Computed values

NiRhSi3Ge [Pm] / optPBE-vdW (remark: doubtful: the average over energy may be far from the value at the Fermi level itself, and can even change the other way) / DOS near E_F (about ±0.4 eV): 0.263 states/eV per atom
MoLi3O3H3 [R3] / r2SCAN / E_form: -1.34 eV atom⁻¹
AlPd8 [I4/mmm] / PBEsol / DOS near E_F (about ±0.2 eV): 1.073 states/eV per atom
Nb3Si2 [P4/mbm], +1.6% biaxial (100) strain at constant perpendicular cell length / MS1 / DOS near E_F (about ±0.2 eV): 0.640 states/eV per atom
AlAgSiTe2Se2 [C2], C2 atomic arrangement with 33% mixed pairs / PBEsol / energy relative to the C2 ordering with 100% unlike pairs: 26.77 meV atom⁻¹
HgSn2SeTe2 [I4/mmm], keeping the Pb2HgSeTe2 lattice / r2SCAN / DOS near E_F (about ±0.2 eV): 0.136 states/eV per atom
CaMoN2 [Pmmn] / r2SCAN / DOS near E_F (about ±0.2 eV): 0.275 states/eV per atom / arithmetic mean of the Voigt and Reuss shear moduli: 88.84 GPa / Young's modulus (Voigt–Reuss–Hill average): 224.0 GPa / Poisson's ratio (Voigt–Reuss–Hill average): 0.261 / polycrystalline longitudinal elastic wave velocity v_l: 7.176 km/s / polycrystalline transverse sound velocity: 4.083 km/s
AgMgPS2O2 [C2] / LAK / CBM effective mass: 0.40 m0
MnPt6Co4Fe [Pmm2] / r2SCAN / DOS near E_F (about ±0.4 eV): 0.702 states/eV per atom / spin polarization near the Fermi level: -49.71 % / highest spin moment of any atom: 3.826 μB
TaW2Cu [Fm-3m] / BEEF-vdW (remark: doubtful) / mean carrier speed at the Fermi energy: 2.247 10⁵ m/s
Y5CsS8 [C2/m] / r2SCAN / mean radius of the first coordination shell around the yttrium site: 2.735 Å
SnPb4Se3Te2 [I4mm] / HSE06 / E_form: -0.49 eV atom⁻¹
gamma-TiAl [P4/mmm] / r2SCAN / elastic-constant Debye temperature T_D: 582.6 K
Ta2Hf2SSe7 [P3m1] / rev-vdW-DF2 / calculated band gap: 0.00 eV
ordered ZnS0.5Se0.5 [I-42d] / PBEsol / E_form: -0.74 eV atom⁻¹
Fe14CoCd [Cmmm], +2.4% biaxial strain in the (001) plane, other dimensions held / PBEsol / DOS near E_F (about ±0.4 eV): 0.926 states/eV per atom / spin polarization near the Fermi level: -3.95 % / highest spin moment of any atom: 2.471 μB / average in-plane stress (tensile positive): 8.506 GPa